Relaxed structures from a DFT study of Ca on Ga's site next to interstitial Ga in Ga2O3 (C2/m); on the Ga site with 6 O at a mean 2.00 Å

They can include metastable forms, forms that only their symmetry keeps from distorting, and reference structures, such as a clean host or a free molecule. Many lattices were held, and may come from another functional. Learned potentials proposed many of the starting structures, and made any amorphous part.

A supercell with the defect (1 Ca, 68 Ga and 102 O atoms, charge +1, net moment 1 μB), relaxed in HSE06:
171
Lattice="-3.3507 -4.5598 -11.2842 -1.3888 -12.1593 5.641 -10.8679 6.0797 -5.6454" pbc="T T T"
Ga -13.532 1.421 -15.304
O -12.974 1.228 -13.62
O -13.076 -4.582 -13.49
O -13.071 -1.597 -13.484
Ga -10.199 -3.014 -12.954
Ga -10.2 -0.012 -12.939
O -9.178 -4.518 -12.679
O -9.188 -1.523 -12.669
Ga -13.458 -6.071 -12.345
Ga -13.422 -3.07 -12.325
Ga -13.422 -0.059 -12.333
O -11.465 -5.978 -11.746
O -5.412 -4.589 -11.685
O -11.516 -3.061 -11.638
O -11.502 -0.038 -11.628
Ga -10.872 -7.593 -10.952
O -7.441 -6.099 -10.977
O -13.789 -7.603 -10.926
O -13.564 -4.616 -10.904
O -7.477 -3.051 -10.949
O -13.583 -1.568 -10.925
Ga -5.555 -6.13 -10.283
Ga -5.648 -3.099 -10.259
Ga -11.677 -10.657 -10.189
Ga -11.648 -4.509 -10.229
Ga -11.686 -1.494 -10.237
Ga -11.698 1.527 -10.206
O -3.675 -6.15 -9.977
O -9.756 -10.599 -9.875
O -9.732 -4.584 -9.887
O -9.773 -1.519 -9.908
O -9.777 1.527 -9.863
O -9.506 -7.592 -9.757
Ga -8.79 -3.026 -9.615
Ga -8.804 0.006 -9.615
Ga -8.618 -9.183 -9.546
Ga -8.605 -6.003 -9.544
Ga -12.725 -7.545 -9.319
O -11.971 -12.18 -9.082
O -5.942 -7.636 -9.095
O -6.027 -4.644 -9.139
O -12.003 -3.012 -9.079
O -5.91 -1.515 -9.148
O -12.012 0 -9.052
O -12.094 3.055 -9.041
O -12.028 -5.875 -8.902
O -12.132 -9.257 -8.848
O -8.299 -12.175 -7.861
O -8.29 -3.014 -7.851
O -8.267 -9.14 -7.779
O -8.26 -6.045 -7.773
O -8.315 0.007 -7.85
Ga -5.527 -4.61 -7.372
Ga -5.54 -1.52 -7.357
Ga -5.478 -10.649 -7.312
Ga -5.449 -7.628 -7.323
Ga -11.573 -3.001 -7.305
Ga -11.545 0.019 -7.295
Ga -11.551 3.056 -7.299
Ga -11.455 -5.996 -7.154
Ga -11.446 -9.158 -7.121
O -4.663 -3.06 -7.123
O -4.487 -12.168 -7.037
O -10.526 -10.702 -6.984
O -4.47 -9.149 -7.011
O -10.533 -7.573 -7.024
O -4.488 -6.098 -7.048
O -10.52 -4.47 -6.957
O -10.572 -1.501 -6.999
O -10.569 1.541 -7.004
O -10.562 4.575 -7.012
Ca -2.528 -3.061 -6.813
Ga -8.675 -13.695 -6.719
Ga -8.649 -10.669 -6.676
Ga -8.638 -7.595 -6.653
Ga -8.641 -4.515 -6.653
Ga -8.683 -1.499 -6.689
Ga -8.663 1.53 -6.694
O -6.789 -13.706 -6.019
O -6.806 -10.636 -6.002
O -6.769 -7.61 -5.992
O -12.883 -6.056 -5.998
O -6.788 -4.569 -5.999
O -6.808 -1.482 -6.019
O -6.768 1.518 -6.017
O -12.748 -9.105 -5.85
O -8.865 -12.172 -5.291
O -8.852 -9.11 -5.267
O -8.839 -6.081 -5.264
O -8.822 -3.018 -5.268
O -2.673 -1.35 -5.277
O -8.845 0.022 -5.286
O -8.826 3.049 -5.268
O -2.683 -4.72 -5.221
Ga -6.908 -3.033 -4.674
Ga -7.047 -12.119 -4.611
Ga -6.961 -9.116 -4.58
Ga -13.069 -7.599 -4.567
Ga -6.941 -6.101 -4.627
Ga -6.944 0.03 -4.645
Ga -6.936 3.033 -4.598
O -5.165 -12.052 -4.336
O -5.049 -9.117 -4.266
O -5.053 -6.091 -4.263
O -5.01 -3.034 -4.299
O -11.159 -1.532 -4.254
O -5.041 0.016 -4.3
O -11.166 1.5 -4.272
O -5.139 -15.323 -4.235
Ga -4.453 -13.671 -4.15
O -11.151 -7.581 -4.23
O -11.15 -4.556 -4.243
Ga -4.056 -10.627 -3.976
Ga -10.174 -9.112 -3.957
Ga -4.054 -7.601 -3.985
Ga -10.156 -6.076 -3.954
Ga -4.043 -4.578 -4.008
Ga -10.154 -3.041 -3.965
Ga -4.031 -1.496 -4.037
Ga -10.172 -0.01 -3.984
Ga -10.164 3.009 -3.969
O -7.283 -4.55 -3.505
O -7.28 -1.517 -3.52
O -7.356 -10.62 -3.426
O -7.307 -7.594 -3.431
O -7.295 1.516 -3.445
O -3.427 -13.468 -2.577
O -3.613 -10.609 -2.208
O -9.701 -9.108 -2.19
O -3.572 -7.6 -2.216
O -9.698 -6.07 -2.188
O -3.72 -4.544 -2.2
O -9.701 -3.044 -2.169
O -3.71 -1.556 -2.227
O -3.571 1.512 -2.231
Ga -6.79 -4.679 -1.8
Ga -6.788 -1.424 -1.815
Ga -6.816 -10.668 -1.678
Ga -6.85 -7.646 -1.661
O -5.825 -12.208 -1.452
O -5.844 -9.144 -1.379
O -5.83 -6.144 -1.372
O -11.99 -4.551 -1.36
O -6.059 -3.049 -1.204
Ga -3.919 -6.098 -1.056
Ga -3.925 -0.005 -1.09
Ga -3.917 -12.098 -1.04
Ga -3.934 -9.099 -1.045
Ga -10.041 -7.601 -1.042
Ga -10.092 -4.575 -1.049
Ga -3.935 -3.05 -1.036
O -2.035 -9.111 -0.366
O -2.031 -6.082 -0.371
O -8.114 -4.662 -0.436
O -2.049 -3.06 -0.387
O -8.165 -7.6 -0.348
O -4.089 -10.61 0.349
O -4.073 -4.586 0.336
O -4.101 -7.594 0.356
O -10.202 -6.04 0.363
Ga -2.203 -7.606 1.039
Ga -2.183 -4.581 1.027
Ga -2.199 -10.638 1.053
O -6.415 -9.12 1.357
Ga -5.428 -10.635 1.641
Ga -5.443 -7.6 1.658
O -2.539 -12.145 2.216
O -2.562 -9.122 2.184
O -2.578 -6.087 2.194
Ga -2.13 -9.126 3.949
Ga -2.086 -12.157 3.978
